Simulation summary

We ran rev-vdW-DF2 on Nb(CH3NCH2)(N(CH3)2) adsorbed on Si-terminated NbSi2(10-12) and found that its shortest adsorbate-to-substrate Nb–Si bond distance is 2.49 Å, its minimum Nb(ads)-Nb(surf) bond distance is 3.08 Å, its shortest adsorbate-to-substrate C–Si bond distance is 1.91 Å, its shortest adsorbate-to-substrate N–Nb bond distance is 2.26 Å, its shortest adsorbate-to-substrate N–Si bond distance is 1.87 Å and its longest Nb–N bond in the adsorbed species is 2.35 Å.